NaLi5Se6 (space group R32) by vdW-DF => electronic density of states near the Fermi level (within about 0.4 eV) 0.334 states/eV per atom
Zr4SnSe6Te4 (space group P3m1) by SG4 => electronic density of states near the Fermi level (within about 0.4 eV) 0.261 states/eV per atom
Sc7Ni2Te2 (space group Imm2), +3% strain applied along the [100] axis by DFT-r2SCAN => electronic density of states near the Fermi level (within about 0.4 eV) 0.871 states/eV per atom, elastic strain energy 5.626 meV per atom, σ_uniaxial (tensile > 0) 2.611 GPa
Ta3W2Mo (space group Cmmm), ε_biax = -1% in the (100) plane by DFT-r2SCAN => electronic density of states near the Fermi level (within about 0.4 eV) 0.725 states/eV per atom, average in-plane stress (tensile positive) -3.310 GPa
Ta3ReS8 (space group P-6m2), +4.5% biaxial strain in the (0001) plane, other dimensions held by r2SCAN+D3(BJ) => electronic density of states near the Fermi level (within about 0.4 eV) 0.597 states/eV per atom, elastic strain energy 63.23 meV per atom, average in-plane stress (tensile positive) 11.01 GPa
La2GaAl2Sn (space group P-6m2), P-6m2 configuration, 25% heteroatomic pairs by DFT-r2SCAN => electronic density of states near the Fermi level (within about 0.4 eV) 0.419 states/eV per atom
C8H8O2Te2 (space group P-1), external pressure of 6 GPa by r2SCAN+D3(BJ) => electronic density of states near the Fermi level (within about 0.4 eV) 0.080 states/eV per atom
Mn2CoPd9 (space group P4/mmm) by PBEsol+SOC => electronic density of states near the Fermi level (within about 0.4 eV) 1.071 states/eV per atom, highest spin moment of any atom 3.823 μ_B, maximum absolute site-resolved orbital moment m_orb 0.116 μ_B
α-Ta3Ge, using the Ta3Si cell parameters by AM05 => electronic density of states near the Fermi level (within about 0.4 eV) 0.650 states/eV per atom
PdAuAl2 (space group P4/mmm) by TM => electronic density of states near the Fermi level (within about 0.4 eV) 0.238 states/eV per atom, energy relative to the P-3m1 phase -195.7 meV per atom
W2VSnS8 (space group Imm2) by rev-vdW-DF2 => electronic density of states near the Fermi level (within about 0.4 eV) 0.282 states/eV per atom, spin polarization near the Fermi level 18.43 %, highest spin moment of any atom 0.960 μ_B
Ti2FeCo9 (space group P4/mmm) by DFT-r2SCAN (remark: doubtful) => electronic density of states near the Fermi level (within about 0.4 eV) 0.719 states/eV per atom, spin polarization near the Fermi level -75.14 %, Hill-averaged shear modulus G_H 73.41 GPa, Young's modulus (Voigt–Reuss–Hill average) 196.0 GPa, C11 232.8 GPa, C12 168.5 GPa
scandium monobismuthide (space group R-3m), using the AmBi cell parameters by vdW-DF2 => electronic density of states near the Fermi level (within about 0.4 eV) 0.501 states/eV per atom
TaNbC2 (space group Cm) by DFT-PBEsol => electronic density of states near the Fermi level (within about 0.4 eV) 0.330 states/eV per atom
FeNi9Zn2 (space group P4/mmm), external pressure of 7.5 GPa by DFT-r2SCAN => electronic density of states near the Fermi level (within about 0.4 eV) 0.724 states/eV per atom, spin polarization near the Fermi level -49.33 %, highest spin moment of any atom 3.073 μ_B
ordered Ba0.25Sr0.75AuPb (space group C2/m) by DFT-r2SCAN => electronic density of states near the Fermi level (within about 0.4 eV) 0.522 states/eV per atom
GeH2 (space group Pnma) by DFT (LDA) => electronic density of states near the Fermi level (within about 0.4 eV) 0.064 states/eV per atom
TaRu3O8 (space group R-3) by PBEsol+SOC => electronic density of states near the Fermi level (within about 0.4 eV) 0.688 states/eV per atom
Ti3Te2Se (space group C2/m) by r2SCAN+D3(BJ) => electronic density of states near the Fermi level (within about 0.4 eV) 0.694 states/eV per atom
Y3Co4As4 (space group Immm) by DFT (LDA) => electronic density of states near the Fermi level (within about 0.4 eV) 0.761 states/eV per atom
TaW3S5Te3 (space group P3m1), ε_biax = -1.5% in the (0001) plane by r2SCAN+D3(BJ) => electronic density of states near the Fermi level (within about 0.4 eV) 0.215 states/eV per atom, elastic strain energy 7.242 meV per atom, average in-plane stress (tensile positive) -3.769 GPa
WAs (space group Cmcm), +3% biaxial strain in the (001) plane, other dimensions held by DFT-HSE06 => electronic density of states near the Fermi level (within about 0.4 eV) 0.405 states/eV per atom, elastic strain energy 41.05 meV per atom, average in-plane stress (tensile positive) 12.92 GPa
Fe2Ni9Pb (space group P4/mmm), using the Fe2Ni9Ge cell parameters by DFT-HSE06 => electronic density of states near the Fermi level (within about 0.4 eV) 0.263 states/eV per atom, spin polarization near the Fermi level -12.09 %, highest spin moment of any atom 3.504 μ_B
Ge7Si4C3 (space group R3m), +0.8% biaxial strain in the (0001) plane by GFN1-xTB (tight binding) => electronic density of states near the Fermi level (within about 0.4 eV) 0.132 states/eV per atom
TaW2SnS8 (space group P3m1) by DFT (LDA) => electronic density of states near the Fermi level (within about 0.4 eV) 0.225 states/eV per atom
Sn3CGe2 (space group P-4m2), +0.75% uniaxial strain along [001] by DFT-HSE06 => electronic density of states near the Fermi level (within about 0.4 eV) 0.078 states/eV per atom
Co3Pd2 (space group R-3m), spin-unpolarized by DFT-PBEsol => electronic density of states near the Fermi level (within about 0.4 eV) 2.308 states/eV per atom
CaPdGa (space group P21/c) by DFT-HSE06 => electronic density of states near the Fermi level (within about 0.4 eV) 0.309 states/eV per atom
Pb3SnCd2Te6 (space group P-3m1), P-3m1 configuration, 17% heteroatomic pairs by DFT-PBEsol => electronic density of states near the Fermi level (within about 0.4 eV) 0.152 states/eV per atom, total energy with respect to the P3m1-ordered phase 0.014 meV per atom
YTiAu6 (space group P1), P1 configuration, 67% heteroatomic pairs by SG4 => electronic density of states near the Fermi level (within about 0.4 eV) 0.520 states/eV per atom
Sc3IrRhGa (space group I4/mmm) by GAM => electronic density of states near the Fermi level (within about 0.4 eV) 0.492 states/eV per atom
FePtPd2 (space group P3m1), spins up-up-down-down by DFT-r2SCAN => electronic density of states near the Fermi level (within about 0.4 eV) 0.863 states/eV per atom, highest spin moment of any atom 3.169 μ_B, relative energy ΔE (FM start = 0) 240.2 meV per Fe atom